Relaxed structures from a DFT study of an O vacancy near the interface of Al2O3 on In-terminated InP(001)

They can include metastable forms and reference structures, such as a clean host or a free molecule. Learned potentials proposed many of the starting structures, and made any amorphous part.

A periodic cell (Al58H2In56O97P48), relaxed in r2SCAN:
261
Lattice="11.8136 0 0 0 11.8136 0 0.3338 0.4991 31.6408" pbc="T T T"
In 6.457 5.726 0.002
In 0.513 0.144 0.071
In 8.989 3.057 0.139
O 7.897 10.862 0.107
In 2.763 3.318 0.221
In 11.502 6.306 0.163
In 6.066 0.05 0.422
In 8.927 9.242 0.908
In 2.941 9.093 1.005
P 4.519 4.769 1.544
P 7.412 1.79 1.696
P 10.286 4.655 1.691
P 1.546 1.727 1.821
P 1.356 7.417 1.841
P 7.315 7.5 1.764
P 10.649 10.793 1.858
P 4.554 10.652 2.039
In 5.896 3.29 3.138
In 8.966 0.321 3.198
In 11.822 3.211 3.184
In 3.064 6.082 3.217
In 8.848 6.104 3.249
In 0.049 9.121 3.312
In 2.976 0.344 3.386
In 5.979 9.002 3.368
P 4.543 1.794 4.742
P 10.368 1.788 4.747
P 1.545 4.633 4.687
P 7.381 4.654 4.737
P 10.362 7.593 4.712
P 7.505 10.584 4.682
P 4.421 7.595 4.781
P 1.553 10.571 4.792
In 6.003 0.24 6.17
In 11.842 0.263 6.193
In 3.006 3.201 6.218
In 8.882 3.217 6.228
In 0.074 6.137 6.166
In 5.944 6.138 6.23
In 8.929 9.1 6.2
In 3.005 9.111 6.273
P 1.527 1.717 7.682
P 7.438 1.711 7.7
P 4.47 4.67 7.706
P 10.396 4.687 7.674
P 1.513 7.614 7.695
P 7.431 7.639 7.678
P 4.514 10.602 7.685
P 10.389 10.582 7.68
In 8.924 6.169 9.148
In 3.008 0.246 9.16
In 8.921 0.236 9.17
In 5.957 3.195 9.169
In 11.86 3.196 9.156
In 2.997 6.147 9.169
In 5.963 9.109 9.17
In 11.851 9.101 9.161
P 4.475 1.728 10.643
P 10.402 1.71 10.646
P 1.504 4.692 10.639
P 7.447 4.69 10.623
P 4.494 7.606 10.638
P 1.509 10.588 10.63
P 7.444 10.573 10.648
P 10.395 7.62 10.654
In 5.986 0.271 12.106
In 2.985 3.217 12.093
In 8.934 3.222 12.092
In 5.986 6.151 12.138
In 2.965 9.066 12.062
In 8.908 9.085 12.123
In 11.859 0.231 12.156
In 11.857 6.146 12.159
P 4.465 10.546 13.47
P 1.5 1.785 13.589
P 7.462 1.775 13.569
P 10.395 4.649 13.638
P 4.481 4.661 13.582
P 1.516 7.645 13.627
P 7.492 7.588 13.642
P 10.35 10.557 13.619
In 3.034 0.251 14.904
In 5.984 9.169 14.965
In 8.915 0.301 15.068
In 5.938 3.181 15.074
In 2.997 6.12 15.05
In 11.764 9.033 15.126
In 11.839 3.194 15.18
In 8.948 6.082 15.178
P 4.606 7.585 16.442
P 1.418 10.742 16.367
P 4.633 1.472 16.451
P 7.279 10.762 16.462
P 7.424 4.574 16.643
P 1.56 4.702 16.597
P 10.403 1.647 16.662
P 10.491 7.449 16.742
In 2.966 9.115 17.454
In 8.811 9.113 17.543
In 3.033 2.929 17.656
In 6.31 6.426 17.969
In 0.328 0.42 18.181
In 8.833 2.982 18.172
O 1.473 7.951 18.352
In 6.036 0.329 18.451
In 0.473 6.155 18.481
O 7.292 8.098 18.608
O 1.494 2.024 18.789
O 7.761 1.392 19.141
O 4.415 3.312 19.159
H 9.589 4.057 19.296
O 2.647 10.14 19.312
O 8.59 10.238 19.357
O 4.294 0.664 19.75
O 3.246 5.936 19.72
Al 1.288 8.983 19.75
O 5.603 10.235 19.801
O 0.646 4.582 19.921
Al 7.108 9.285 19.923
Al 4.517 4.818 20.012
O 5.977 5.84 19.968
O 11.39 9.335 19.991
O 11.511 11.778 20.1
Al 1.082 2.911 20.245
Al 10.066 10.65 20.321
Al 3.947 10.829 20.321
O 11.666 6.93 20.607
Al 4.355 2.21 20.73
Al 7.924 1.407 20.952
O 11.367 2.454 21.005
O 6.216 2.165 21.119
O 2.224 8.301 21.104
O 2.565 2.917 21.225
Al 2.907 6.699 21.229
O 9.488 0.443 21.331
Al 0.425 5.5 21.414
O 7.087 8.228 21.395
Al 6.107 6.713 21.546
Al 10.919 8.329 21.494
O 4.719 3.991 21.593
O 9.518 9.54 21.603
O 8.489 3.054 21.695
Al 11.334 0.787 21.79
O 3.144 10.635 21.987
Al 10.217 3.257 22.128
Al 6.66 3.666 22.12
O 7.258 11.942 22.135
O 4.432 6.856 22.154
O 4.231 1.161 22.339
O 10.867 4.888 22.393
O 1.2 0.903 22.544
O 6.854 5.439 22.549
Al 3.07 4.021 22.594
O 9.811 7.383 22.631
Al 2.119 9.239 22.62
Al 8.416 8.563 22.679
O 0.295 9.051 22.676
Al 5.907 1.058 22.809
Al 8.905 11.512 23.009
Al 2.809 12.12 22.998
O 10.802 11.466 23.21
O 10.929 2.311 23.454
O 6.444 2.669 23.57
Al 10.188 6.014 23.641
O 1.564 3.753 23.715
O 2.833 8.092 23.794
Al 0.979 2.048 23.943
O 4.103 4.714 23.891
O 8.495 9.979 23.86
Al 3.773 6.547 23.986
O 7.561 7.702 24.028
Al 11.726 10.219 23.975
O 8.765 1.115 24.15
Al 7.162 6.015 24.248
O 1.745 10.335 24.233
O 8.87 5.19 24.443
O 2.743 1.242 24.535
O 6.09 0.427 24.581
O 11.66 6.358 24.594
Al 7.263 1.736 24.8
Al 1.127 5.109 24.863
O 5.273 6.84 24.857
Al 10.232 1.64 25.096
Al 2.354 8.974 25.255
Al 8.13 8.955 25.292
O 12.022 1.429 25.408
Al 4.995 4.522 25.4
O 6.727 4.756 25.423
O 2.565 5.95 25.384
O 10.949 9.563 25.41
O 6.318 9.565 25.581
O 9.399 7.591 25.763
Al 8.457 4.13 25.9
Al 11.315 7.764 25.875
O 10.153 3.32 25.98
Al 3.649 1.38 26.059
O 4.577 2.939 26.14
Al 5.37 8.163 26.05
Al 6.039 11.239 26.052
O 7.765 2.498 26.248
O 1.004 4.263 26.435
O 1.198 8.313 26.385
O 3.689 8.742 26.365
O 9.688 0.468 26.485
O 4.523 11.797 26.738
O 8.547 9.729 26.898
Al 10.226 10.521 26.882
Al 0.718 0.967 26.99
O 4.462 5.307 27.008
Al 2.583 5.071 27.142
Al 11.375 3.583 27.237
O 11.059 6.525 27.196
Al 9.293 6.642 27.242
O 6.527 7.452 27.244
O 12.032 11.166 27.233
O 2.357 1.427 27.307
O 8.607 5.048 27.442
O 6.897 12.083 27.402
Al 8.384 1.289 27.591
Al 2.563 8.074 27.749
Al 4.782 3.627 27.903
O 11.511 1.988 28.042
O 1.894 6.411 28.104
Al 5.524 6.319 28.264
Al 7.627 8.863 28.254
O 3.038 3.779 28.371
O 10.78 9.425 28.416
O 4.123 7.532 28.543
Al 5.357 12.143 28.532
O 4.859 2.055 28.63
O 6.126 4.619 28.648
Al 12.055 6.129 28.558
O 6.052 9.688 28.616
O 8.813 7.477 28.662
O 8.531 2.676 28.764
O 11.652 4.423 28.815
Al 0.384 10.358 28.767
Al 3.04 1.902 28.94
Al 7.856 4.256 28.911
O 1.973 9.511 28.856
O 9.197 12.125 29.031
O 3.658 11.929 29.335
Al 10.648 1.217 29.418
Al 5.145 8.55 29.566
Al 9.986 8.403 29.678
O 11.447 7.11 29.806
O 8.447 9.546 29.765
O 6.102 7.094 29.923
O 11.783 11.705 29.896
Al 2.995 10.49 29.974
Al 8.031 11.216 29.996
O 6.427 12.021 30.015
O 1.725 2.147 30.149
Al 0.559 3.494 30.172
O 8.113 4.845 30.611
O 10.902 2.483 30.723
O 4.149 9.364 30.716
H 4.285 3.002 30.872
O 1.274 4.744 31.189
O 10.366 8.456 31.428
O 2.099 10.833 31.438

A periodic cell (Al58H2In56O97P48, charge +1, net moment 1 μB), relaxed in r2SCAN:
261
Lattice="11.8136 0 0 0 11.8136 0 0.3338 0.4991 31.6408" pbc="T T T"
In 6.46 5.734 0.007
In 0.515 0.132 0.084
O 7.911 10.857 0.116
In 8.99 3.064 0.153
In 2.768 3.327 0.235
In 11.501 6.314 0.17
In 6.077 0.042 0.431
In 8.94 9.24 0.93
In 2.945 9.089 1.011
P 4.527 4.772 1.546
P 7.416 1.788 1.7
P 10.293 4.657 1.695
P 1.552 1.726 1.821
P 1.359 7.414 1.846
P 7.321 7.499 1.769
P 10.658 10.793 1.87
P 4.557 10.649 2.039
In 5.901 3.289 3.141
In 8.971 0.322 3.204
In 11.828 3.209 3.186
In 3.068 6.08 3.221
In 8.852 6.101 3.254
In 0.058 9.118 3.321
In 2.982 0.344 3.388
In 5.982 9.001 3.372
P 4.549 1.793 4.742
P 10.374 1.789 4.749
P 1.551 4.63 4.688
P 7.386 4.651 4.739
P 10.367 7.59 4.714
P 7.511 10.582 4.682
P 4.426 7.593 4.783
P 1.561 10.571 4.795
In 6.009 0.238 6.168
In 11.848 0.262 6.191
In 3.012 3.198 6.217
In 8.888 3.216 6.228
In 0.081 6.134 6.164
In 5.95 6.136 6.229
In 8.934 9.098 6.199
In 3.012 9.109 6.273
P 1.533 1.716 7.681
P 7.444 1.707 7.699
P 4.476 4.667 7.706
P 10.404 4.685 7.672
P 1.52 7.612 7.694
P 7.438 7.636 7.676
P 4.522 10.6 7.685
P 10.395 10.58 7.679
In 11.866 3.194 9.15
In 8.932 6.166 9.141
In 3.016 0.245 9.152
In 8.927 0.232 9.164
In 5.963 3.19 9.161
In 3.005 6.145 9.163
In 5.97 9.106 9.164
In 11.857 9.099 9.154
P 4.483 1.724 10.642
P 10.409 1.707 10.643
P 1.511 4.69 10.636
P 7.456 4.684 10.617
P 4.504 7.601 10.636
P 1.517 10.585 10.623
P 7.45 10.57 10.646
P 10.4 7.62 10.651
In 2.975 9.065 12.048
In 11.868 0.228 12.141
In 5.992 0.266 12.098
In 2.993 3.216 12.08
In 8.938 3.216 12.082
In 6 6.144 12.124
In 11.865 6.146 12.145
In 8.912 9.081 12.113
P 4.472 10.54 13.469
P 1.509 1.781 13.581
P 7.468 1.769 13.568
P 10.399 4.649 13.628
P 4.497 4.654 13.575
P 1.525 7.646 13.62
P 7.501 7.58 13.641
P 10.355 10.557 13.61
In 3.04 0.247 14.889
In 3.024 6.129 15.021
In 5.987 9.155 14.953
In 8.924 0.297 15.055
In 5.945 3.172 15.067
In 11.77 9.036 15.102
In 11.839 3.188 15.151
In 8.952 6.07 15.166
P 1.406 10.756 16.359
P 4.642 1.456 16.454
P 4.604 7.59 16.456
P 7.299 10.738 16.451
P 7.425 4.57 16.645
P 1.595 4.683 16.557
P 10.401 1.66 16.654
P 10.504 7.445 16.727
In 2.966 9.147 17.434
In 3.042 2.915 17.644
In 8.822 9.095 17.551
In 6.312 6.415 17.964
In 0.324 0.452 18.163
In 8.829 2.981 18.164
In 6.064 0.295 18.415
In 0.511 6.161 18.369
O 1.506 7.959 18.375
O 7.316 8.067 18.625
O 1.497 2.045 18.804
O 7.758 1.383 19.136
O 4.416 3.331 19.161
H 9.561 4.032 19.328
O 2.628 10.18 19.305
O 8.565 10.245 19.355
Al 1.259 9.036 19.725
O 4.33 0.655 19.773
O 3.124 5.864 19.802
O 5.582 10.196 19.786
O 0.584 4.598 19.886
Al 7.099 9.27 19.918
O 5.885 5.881 19.973
O 11.368 9.381 19.983
Al 4.465 4.812 20.059
O 11.495 11.812 20.085
Al 1.079 2.938 20.254
Al 10.039 10.682 20.307
Al 3.949 10.825 20.307
O 11.639 7.007 20.59
Al 4.392 2.211 20.68
Al 7.912 1.395 20.942
O 11.371 2.482 21.043
O 6.22 2.152 21.122
O 2.214 8.381 21.097
O 2.575 2.959 21.208
Al 2.93 6.829 21.182
O 9.479 0.459 21.331
Al 11.98 5.507 21.297
O 7.067 8.227 21.406
Al 10.906 8.389 21.506
O 4.75 3.963 21.615
Al 6.096 6.71 21.557
O 9.496 9.573 21.603
O 8.47 3.045 21.701
Al 11.34 0.785 21.768
O 3.182 10.683 22.003
Al 6.683 3.66 22.127
O 7.243 11.938 22.135
Al 10.18 3.239 22.163
O 4.392 6.817 22.163
O 4.191 1.32 22.396
O 10.76 4.903 22.387
O 1.196 0.926 22.549
O 6.848 5.44 22.551
O 9.82 7.419 22.642
Al 2.119 9.294 22.635
Al 3.25 3.684 22.727
Al 8.405 8.577 22.683
O 0.299 9.1 22.67
Al 5.901 1.076 22.811
Al 8.901 11.514 23.009
Al 2.804 12.154 23.015
O 10.805 11.487 23.201
O 10.922 2.355 23.5
O 6.447 2.675 23.578
O 1.605 3.755 23.674
Al 10.154 6.055 23.68
O 2.817 8.084 23.77
O 4.127 4.676 23.913
O 8.495 9.984 23.865
Al 0.939 2.064 23.952
Al 3.769 6.531 24.015
O 7.565 7.699 24.028
Al 11.725 10.248 23.989
O 8.763 1.116 24.147
O 1.762 10.352 24.234
Al 7.147 6.017 24.262
O 2.738 1.289 24.543
O 8.855 5.189 24.454
O 6.074 0.428 24.572
O 11.67 6.345 24.578
Al 7.26 1.727 24.808
O 5.282 6.841 24.844
Al 1.132 5.096 24.854
Al 10.217 1.642 25.126
Al 2.359 8.968 25.249
Al 8.133 8.954 25.294
O 12.015 1.41 25.414
Al 5.011 4.498 25.434
O 6.728 4.756 25.44
O 2.567 5.948 25.354
O 10.953 9.568 25.409
O 6.32 9.562 25.571
O 9.418 7.576 25.742
Al 8.457 4.128 25.917
Al 11.325 7.766 25.878
O 10.154 3.324 25.996
Al 6.029 11.233 26.048
Al 3.644 1.374 26.083
Al 5.378 8.162 26.053
O 7.77 2.493 26.247
O 4.586 2.921 26.155
O 3.693 8.725 26.349
O 1.018 4.241 26.415
O 1.203 8.31 26.374
O 9.678 0.462 26.49
O 4.509 11.777 26.729
O 8.55 9.715 26.894
Al 10.225 10.519 26.895
Al 0.712 0.96 27.003
O 4.454 5.299 27.006
Al 11.384 3.581 27.244
Al 2.584 5.053 27.154
O 11.069 6.519 27.191
Al 9.302 6.639 27.24
O 6.533 7.441 27.233
O 12.03 11.158 27.237
O 2.351 1.419 27.319
O 6.888 12.08 27.392
O 8.609 5.049 27.451
Al 8.375 1.284 27.604
Al 2.568 8.07 27.749
Al 4.782 3.614 27.928
O 11.503 1.983 28.042
O 1.895 6.407 28.087
Al 5.529 6.318 28.268
Al 7.625 8.86 28.257
O 3.038 3.767 28.377
O 10.778 9.421 28.415
O 4.127 7.527 28.535
Al 5.359 12.12 28.544
O 4.857 2.034 28.634
O 6.123 4.616 28.648
Al 12.058 6.13 28.565
O 6.04 9.682 28.594
O 8.818 7.478 28.654
O 8.512 2.673 28.765
O 11.673 4.421 28.811
Al 0.383 10.353 28.776
Al 7.855 4.257 28.923
O 1.972 9.501 28.85
Al 3.039 1.884 28.959
O 9.199 12.123 29.033
O 3.658 11.912 29.336
Al 10.651 1.215 29.429
Al 5.146 8.549 29.564
Al 9.983 8.403 29.681
O 11.447 7.112 29.806
O 8.44 9.543 29.76
O 6.112 7.096 29.914
O 11.781 11.7 29.899
Al 2.992 10.475 29.979
Al 8.044 11.213 30.01
O 6.435 12.004 30.019
O 1.716 2.134 30.15
Al 0.562 3.491 30.184
O 8.114 4.848 30.616
O 10.897 2.49 30.721
O 4.149 9.352 30.716
H 4.268 3.012 30.857
O 1.28 4.746 31.188
O 10.366 8.462 31.427
O 2.093 10.818 31.438

A periodic cell (Al58H2In56O97P48, charge +2), relaxed in r2SCAN:
261
Lattice="11.8136 0 0 0 11.8136 0 0.3338 0.4991 31.6408" pbc="T T T"
In 6.464 5.731 0.01
In 0.524 0.113 0.095
O 7.926 10.848 0.125
In 8.998 3.06 0.166
In 2.781 3.321 0.245
In 11.507 6.315 0.174
In 6.092 0.037 0.438
In 8.961 9.238 0.95
In 2.958 9.082 1.018
P 4.536 4.772 1.551
P 7.425 1.786 1.709
P 10.303 4.659 1.7
P 1.561 1.722 1.827
P 7.332 7.5 1.77
P 1.366 7.413 1.853
P 10.671 10.799 1.886
P 4.565 10.65 2.041
In 5.916 3.297 3.147
In 8.985 0.335 3.216
In 0.033 3.216 3.189
In 3.083 6.088 3.226
In 8.866 6.108 3.258
In 0.078 9.125 3.331
In 2.998 0.351 3.394
In 5.997 9.009 3.373
P 4.562 1.806 4.749
P 1.564 4.643 4.695
P 7.399 4.664 4.747
P 10.379 7.604 4.72
P 7.522 10.595 4.688
P 10.389 1.806 4.758
P 4.44 7.607 4.788
P 1.576 10.586 4.805
In 6.028 0.259 6.17
In 11.868 0.285 6.195
In 3.03 3.219 6.219
In 8.909 3.241 6.235
In 0.101 6.157 6.165
In 5.969 6.158 6.231
In 8.953 9.12 6.2
In 3.034 9.13 6.278
P 1.55 1.744 7.691
P 7.46 1.734 7.706
P 4.493 4.692 7.711
P 10.423 4.717 7.683
P 1.536 7.638 7.702
P 7.455 7.664 7.683
P 4.539 10.627 7.695
P 10.41 10.607 7.684
In 8.957 6.207 9.144
In 3.04 0.281 9.155
In 8.947 0.266 9.163
In 5.984 3.224 9.161
In 11.893 3.232 9.152
In 3.027 6.176 9.162
In 5.995 9.141 9.165
In 11.88 9.136 9.152
P 10.425 1.75 10.643
P 7.48 4.722 10.62
P 4.526 7.637 10.639
P 1.533 10.628 10.631
P 4.505 1.764 10.655
P 1.538 4.727 10.652
P 10.418 7.672 10.665
P 7.468 10.613 10.659
In 3.002 9.111 12.034
In 6.018 0.315 12.107
In 11.89 0.286 12.133
In 3.026 3.259 12.093
In 8.96 3.258 12.078
In 6.029 6.188 12.114
In 11.891 6.197 12.138
In 8.939 9.143 12.124
P 4.486 10.589 13.475
P 1.524 1.833 13.597
P 7.496 1.824 13.591
P 4.547 4.697 13.591
P 10.422 4.697 13.626
P 7.521 7.63 13.645
P 1.555 7.7 13.616
P 10.367 10.649 13.631
In 3.055 0.294 14.89
In 6.016 9.217 14.941
In 3.056 6.177 14.997
In 8.948 0.385 15.103
In 5.977 3.21 15.094
In 8.994 6.138 15.145
In 11.797 9.11 15.064
In 11.882 3.277 15.151
P 4.628 7.647 16.444
P 1.405 10.825 16.382
P 4.645 1.507 16.469
P 7.322 10.788 16.466
P 1.641 4.754 16.557
P 10.435 1.791 16.726
P 7.467 4.652 16.691
P 10.539 7.525 16.678
In 2.987 9.21 17.391
In 8.845 9.131 17.544
In 3.031 2.956 17.659
In 6.303 6.483 17.969
In 0.337 0.533 18.186
In 8.804 3.065 18.212
In 0.502 6.255 18.305
In 6.071 0.336 18.395
O 1.598 7.979 18.415
O 7.363 8.089 18.639
O 1.515 2.099 18.86
O 7.781 1.453 19.144
O 4.449 3.321 19.16
O 2.701 10.182 19.32
O 8.596 10.284 19.343
H 9.556 4.395 19.517
O 0.4 4.605 19.746
Al 1.301 9.121 19.696
O 4.345 0.647 19.789
O 5.618 10.183 19.827
O 3.074 5.777 19.869
Al 7.154 9.285 19.941
O 5.837 5.922 19.969
O 11.428 9.366 20.007
Al 4.47 4.777 20.091
O 11.516 11.793 20.085
Al 1.052 3.044 20.284
O 11.067 6.89 20.266
Al 10.066 10.659 20.319
Al 4.002 10.823 20.333
Al 10.796 5.23 20.543
Al 4.395 2.207 20.667
Al 7.898 1.339 20.953
Al 3.203 7.034 20.957
O 6.199 2.075 21.138
O 11.34 2.478 21.053
O 2.129 8.324 21.085
O 2.574 3.042 21.194
O 9.482 0.43 21.333
O 7.1 8.207 21.403
Al 10.853 8.288 21.424
O 4.799 3.927 21.622
Al 6.159 6.695 21.568
O 9.485 9.508 21.558
O 8.434 2.97 21.691
Al 11.37 0.754 21.752
O 3.188 10.644 22.013
Al 6.671 3.614 22.136
O 4.446 6.864 22.134
O 7.236 11.894 22.15
Al 10.118 3.116 22.236
O 10.501 4.832 22.216
O 4.137 1.388 22.438
O 1.206 0.921 22.544
O 6.878 5.4 22.539
O 9.815 7.37 22.643
O 0.252 8.992 22.639
Al 2.066 9.241 22.64
Al 8.421 8.541 22.691
Al 5.885 1.051 22.82
Al 3.304 3.536 22.775
Al 8.905 11.488 23.02
Al 2.788 12.11 23.033
O 10.818 11.438 23.163
O 10.936 2.333 23.552
O 6.443 2.638 23.588
Al 10.158 5.96 23.608
O 1.647 3.685 23.703
O 2.778 8.01 23.741
O 4.135 4.661 23.887
O 8.518 9.946 23.862
Al 0.947 2.017 23.988
Al 3.759 6.498 24.046
O 7.559 7.664 24.017
Al 11.673 10.153 23.956
O 8.776 1.096 24.145
O 1.715 10.276 24.198
Al 7.174 5.975 24.266
O 8.864 5.141 24.457
O 11.651 6.23 24.539
O 6.068 0.391 24.569
O 2.726 1.207 24.573
Al 7.26 1.685 24.818
O 5.273 6.814 24.847
Al 1.13 5.02 24.865
Al 10.216 1.609 25.175
Al 2.324 8.902 25.233
O 2.556 5.899 25.346
Al 8.127 8.915 25.3
O 12.012 1.362 25.438
Al 5.004 4.477 25.435
O 6.725 4.723 25.435
O 10.93 9.511 25.4
O 6.314 9.526 25.559
O 9.392 7.536 25.758
Al 8.457 4.094 25.933
Al 11.293 7.696 25.862
O 10.154 3.29 26.022
Al 3.64 1.33 26.111
O 4.568 2.892 26.141
Al 5.366 8.134 26.062
Al 6.025 11.193 26.055
O 7.772 2.458 26.249
O 3.666 8.684 26.324
O 1.023 4.189 26.434
O 1.173 8.244 26.354
O 9.665 0.42 26.498
O 4.505 11.73 26.734
O 8.538 9.686 26.894
Al 10.219 10.474 26.901
Al 0.709 0.915 27.029
O 4.444 5.267 27.006
Al 2.577 5.009 27.176
O 11.054 6.461 27.185
O 6.526 7.411 27.232
O 12.022 11.11 27.238
O 2.346 1.382 27.34
Al 11.384 3.545 27.269
Al 9.286 6.603 27.257
O 6.884 12.048 27.389
O 8.591 5.017 27.462
Al 8.367 1.25 27.622
Al 2.552 8.036 27.747
Al 4.779 3.578 27.931
O 11.494 1.943 28.055
O 1.882 6.373 28.089
Al 5.523 6.289 28.272
Al 7.613 8.836 28.261
O 3.042 3.732 28.391
O 10.762 9.389 28.419
O 4.12 7.504 28.518
O 4.855 1.992 28.619
Al 12.044 6.099 28.571
O 6.019 9.661 28.576
Al 5.359 12.072 28.554
O 6.11 4.588 28.653
O 8.804 7.452 28.664
O 8.49 2.642 28.773
O 11.675 4.388 28.827
O 1.96 9.465 28.846
Al 0.368 10.317 28.787
Al 7.841 4.228 28.939
Al 3.041 1.849 28.977
O 9.199 12.097 29.043
O 3.658 11.878 29.346
Al 10.651 1.185 29.451
Al 5.133 8.525 29.557
Al 9.967 8.379 29.691
O 11.425 7.081 29.808
O 8.42 9.517 29.763
O 6.101 7.077 29.91
O 11.781 11.668 29.907
Al 2.98 10.442 29.98
Al 8.048 11.189 30.026
O 6.437 11.972 30.026
O 1.714 2.103 30.161
Al 0.567 3.466 30.206
O 8.109 4.832 30.623
O 10.897 2.467 30.735
O 4.138 9.32 30.713
H 4.267 2.998 30.855
O 1.29 4.728 31.194
O 10.38 8.468 31.427
O 2.088 10.791 31.44
